Calculated properties

With r²SCAN, we obtain for a N_O-Li_i pair in monoclinic HfO2 (remark: some electrons of N_O–Li_i(-2) may be the host's own) a metastable (-/2-) thermodynamic transition level above the valence band edge of 4.80 eV.